DFT results

With GFN1-xTB (tight binding), we obtain for trigonal C$_2$Ge$_5$Pb in P3m1 (at 4 GPa) a density of states within about 0.2 eV of the Fermi energy of 0.178 states/eV per atom.
With GGA-PBEsol, we obtain for orthorhombic Mo$_2$PdPt$_3$ in Pmm2 (ε$_{biax}$ = +2% in the (001) plane) a density of states within about 0.2 eV of the Fermi energy of 0.639 states/eV per atom, an energy difference ΔE with respect to the unstrained lattice of 20.19 meV atom⁻¹ and a mean in-plane normal stress in the tension-positive convention of 10.80 GPa.
With RPBE, we obtain for cubic HfN in Fm$\bar{3}$m (using the TiN cell parameters) a density of states within about 0.2 eV of the Fermi energy of 0.245 states/eV per atom and a Fermi velocity averaged over the Fermi surface of 12.81 10⁵ m/s.
Calculations on rock-salt NSc in Fm$\bar{3}$m (ε$_{biax}$ = +0.8% in the (001) plane) with GGA-PBEsol yield a density of states within about 0.2 eV of the Fermi energy of 0.030 states/eV per atom, an energy difference ΔE with respect to the unstrained lattice of 1.935 meV atom⁻¹ and a mean in-plane normal stress in the tension-positive convention of 3.645 GPa.
With GGA-PBE, we obtain for zinc-blende NbN in F-43m a density of states within about 0.2 eV of the Fermi energy of 0.713 states/eV per atom and a relative energy vs. the I41md polymorph of 393.6 meV atom⁻¹.
Calculations on a 2D sheet of Se$_2$Ta with LDA yield a density of states within about 0.2 eV of the Fermi energy of 0.795 states/eV per atom.
With r²SCAN, we obtain for cubic CoTi in Pm$\bar{3}$m a density of states within about 0.2 eV of the Fermi energy of 0.559 states/eV per atom, a Fermi velocity averaged over the Fermi surface of 4.451 10⁵ m/s, a spin polarisation near the Fermi level of 66.52 % and a maximum site-projected spin moment of 1.419 μ_B.
Calculations on Pt with LDA yield a density of states within about 0.2 eV of the Fermi energy of 1.742 states/eV per atom, a Fermi velocity averaged over the Fermi surface of 4.422 10⁵ m/s, an isotropic shear modulus μ (Hill approximation) of 69.56 GPa, an aggregate Young's modulus Y (VRH) of 193.8 GPa, a single-crystal elastic constant C11 of 373.9 GPa and a single-crystal elastic constant C12 of 267.4 GPa. Experimentally, it has a shear modulus of 61 GPa (polycrystal, 291 K, pure, cast), a Young's modulus of 173 GPa (fcc, 293 K), a C11 of 346.7 GPa (fcc, 298 K) and a C12 of 251 GPa (cubic, single crystal, 298 K).
Calculations on InGaAsSb in R3m (on the lattice of InGaPSb) with LDA yield a density of states within about 0.2 eV of the Fermi energy of 0.113 states/eV per atom.
Calculations on PdPtSi2 in P21/m with TPSS yield a density of states within about 0.2 eV of the Fermi energy of 0.265 states/eV per atom.
Calculations on trigonal CrCuSeTe in P3m1 (uniaxial strain ε = +1.6% along [0001]) with LDA yield a density of states within about 0.2 eV of the Fermi energy of 0.263 states/eV per atom, a Fermi velocity averaged over the Fermi surface of 3.246 10⁵ m/s, a spin polarisation near the Fermi level of 69.23 % and a maximum site-projected spin moment of 3.211 μ_B.
With GGA-PBE, we obtain for trigonal AuCl$_6$Cs$_2$Mn in P$\bar{3}$m1 (at 8 GPa) a density of states within about 0.2 eV of the Fermi energy of 0.315 states/eV per atom, a spin polarisation near the Fermi level of 77.51 % and a maximum site-projected spin moment of 3.834 μ_B.